| compound | symmetry | measured | functional | calculated band gap [eV] |
|---|---|---|---|---|
| Sr2CeHfO6 | P2_1/c, No. 14 | - | HSE06 hybrid DFT | 4.32 |
| Mg4GeS5 | R-3m, No. 166 | - | r2SCAN meta-GGA | 1.89 |
| rubidium beryllium phosphate | Pna2_1, No. 33 | - | DD-r2SCANH with spin-orbit coupling | 9.56 |
| orthorhombic perovskite lanthanum gallate | - | band gap = 4.4 eV (orthorhombic perovskite) | HSE06 hybrid DFT | 5.42 |
| Pd3CuZn5 | P-31m, No. 162 | - | r2SCAN meta-GGA | 0.00 |
| orthorhombic Sr2Ge | Pnma | - | HSE06 hybrid DFT | 0.81 |
| SbTe4 | C2/m, No. 12 | - | rev-vdW-DF2 | 0.00 |
| LiMgMn2GeAs | P4mm, No. 99 | - | r2SCAN meta-GGA | 0.00 |
| Ca2Bi2O7 | Imma, No. 74 | - | HSE06 hybrid DFT | 1.90 |
| Cs6Cd6Te11 | P1 | - | HSE06 hybrid DFT | 1.02 |
| NaGeSi2As3 | P6_3, No. 173 | - | HSE06 hybrid DFT | 0.52 |
| SrBe(CN2)2 | Ccce, No. 68 | - | r2SCANh | 4.86 |